DFT results

When the one-electron reduction of [Cu(C$_{2}$H$_{4}$NO$_{2}$)$_{2}$(H$_{2}$O)$_{2}$] in water, yielding [Cu(C$_{2}$H$_{4}$NO$_{2}$)$_{2}$]⁻ plus 2 free H$_{2}$O (ligand, in any protonation state: glycinate) is calculated with PBE0-D3(BJ)/SMD//B3LYP-D4 with 12 explicit outer waters (remark: the method's mean absolute error on like measurements is 0.19 V), the standard reduction potential on the SHE scale is -0.24 V. When the aqueous half-reaction [Ru(NH3)3(H2O)4]⁴⁺ + e⁻ ⇌ [Ru(NH3)3(H2O)3]³⁺ + H2O is calculated with r2SCAN-D4/SMD//B3LYP-D4 with 12 explicit outer waters (remark: the method's mean absolute error on like measurements is 0.30 V), the standard reduction potential on the SHE scale is 1.82 V. When the reduction half-reaction of [WOF(OH)$_{3}$]⁻ in aqueous solution, [WOF(OH)$_{3}$]⁻ + H$_{2}$O + H⁺ + e⁻ → [WF(OH)$_{4}$(H$_{2}$O)]⁻ is calculated with PBE0-D3(BJ)/SMD//B3LYP-D4 with 12 explicit outer waters (remark: the method's mean absolute error on like measurements is 0.19 V), the standard reduction potential on the SHE scale is -1.01 V. When the aqueous half-reaction [WCl5(H2O)] + e⁻ ⇌ [WCl5(H2O)]⁻ is calculated with LC-ωPBE-D3(BJ)/SMD//B3LYP-D4 with no outer waters and a literature proton hydration energy (remark: the same calculation in ωB97M-V/SMD missed its lab check; the method's mean absolute error on like measurements is 0.44 V; a species may have a lower form), the standard reduction potential on the SHE scale is 1.12 V. We ran ωB97M-V/C-PCM//B3LYP-D4 with no outer waters and a literature proton hydration energy on the aqueous reduction [PtCl2(OH)2(H2O)2] + 2 e⁻ → [PtCl2(OH)2]²⁻ + 2 H2O (remark: the same calculation in ωB97M-V/SMD missed its lab check) and found that its standard reduction potential on the SHE scale is 0.87 V.